crystal, symmetry, theory, minimum distance from Na to its nearest neighbors [Å], longest Na bond length in the first coordination shell [Å]
AsGaNa, No. 12, HSE06, 2.940, 3.039